Calculated properties

ordered NbW0.5Mo0.5 in Pmmm, No. 47
functional: r²SCAN
lattice parameter a: 3.218 angstrom
lattice constant b: 4.547 angstrom
c: 4.570 angstrom
density: 11.56 g cm⁻³
average nearest-neighbor distance ⟨dNN⟩: 2.785 angstrom

Ti2TaMo3 in P2/m
functional: r²SCAN
lattice parameter a: 2.816 angstrom
lattice constant b: 4.346 angstrom
c: 7.915 angstrom
density: 9.679 g cm⁻³
average nearest-neighbor distance ⟨dNN⟩: 2.695 angstrom
conventional unit cell angle β: 91.56 deg

BI3 in P6_3/m, No. 176, external pressure of 6 GPa
functional: HSE06+D3
lattice parameter a: 6.429 angstrom
c: 6.375 angstrom
density: 5.698 g cm⁻³
average nearest-neighbor distance ⟨dNN⟩: 2.086 angstrom
d_min(B–first shell): 2.086 angstrom
maximum distance from B to its first-shell neighbors: 2.086 angstrom
experiment: BI3 (BCl3 type, P63/m) at ambient pressure: a = 7.086 Å; BI3 (P63/m) at ambient pressure: density = 3.96 g/cm³ (298 K)

ordered Sn0.4375Ge0.5625 in P3m1, No. 156
functional: r²SCAN
lattice parameter a: 4.279 angstrom
c: 28.35 angstrom
density: 5.485 g cm⁻³
average nearest-neighbor distance ⟨dNN⟩: 2.588 angstrom

Sc3Ni in Immm, No. 71
functional: r²SCAN
lattice parameter a: 3.328 angstrom
lattice constant b: 4.840 angstrom
c: 9.948 angstrom
density: 4.012 g cm⁻³
average nearest-neighbor distance ⟨dNN⟩: 2.679 angstrom
average bond length from Ni to its 8 closest atoms: 2.765 angstrom

ordered In0.25Ga0.75P0.5Sb0.5 in P3m1, No. 156
functional: r²SCAN
lattice parameter a: 4.168 angstrom
c: 13.75 angstrom
density: 5.053 g cm⁻³
average nearest-neighbor distance ⟨dNN⟩: 2.509 angstrom
d_min(In–first shell): 2.559 angstrom
maximum distance from In to its first-shell neighbors: 2.574 angstrom

Zn4SSeTe2 in Amm2
functional: r²SCAN
lattice parameter a: 4.129 angstrom
lattice constant b: 8.256 angstrom
c: 11.60 angstrom
density: 5.273 g cm⁻³
average nearest-neighbor distance ⟨dNN⟩: 2.463 angstrom

MgCd2S3 in P-3m1, No. 164, biaxial ε∥ = -1%, (0001) plane
functional: r²SCAN
lattice parameter a: 3.763 angstrom
c: 9.399 angstrom
density: 4.976 g cm⁻³
average nearest-neighbor distance ⟨dNN⟩: 2.661 angstrom
d_min(Mg–first shell): 2.617 angstrom
maximum distance from Mg to its first-shell neighbors: 2.617 angstrom

RuCo3Al4 in P4/mmm
functional: r²SCAN
lattice parameter a: 2.872 angstrom
c: 11.46 angstrom
density: 6.777 g cm⁻³
average nearest-neighbor distance ⟨dNN⟩: 2.474 angstrom

Ti6Nb2VZn3 in Cmmm, No. 65
functional: r²SCAN
lattice parameter a: 4.543 angstrom
lattice constant b: 13.66 angstrom
c: 6.209 angstrom
density: 6.207 g cm⁻³
average nearest-neighbor distance ⟨dNN⟩: 2.720 angstrom
d_min(V–first shell): 2.699 angstrom

ordered Cd0.25Zn0.75O in R3m, No. 160
functional: r²SCAN
lattice parameter a: 3.282 angstrom
c: 32.91 angstrom
density: 6.047 g cm⁻³
average nearest-neighbor distance ⟨dNN⟩: 1.983 angstrom

NiAl5 in C2/m, No. 12
functional: r²SCAN
lattice parameter a: 4.704 angstrom
lattice constant b: 8.269 angstrom
c: 4.730 angstrom
density: 3.703 g cm⁻³
average nearest-neighbor distance ⟨dNN⟩: 2.696 angstrom
conventional unit cell angle β: 109.4 deg